Simulation summary

| compound | space group | method | computed bandgap energy [eV] |
|---|---|---|---|
| Al2ZnSiN4 | Pmc2_1 | DD-r2SCANH with spin-orbit coupling | 5.93 |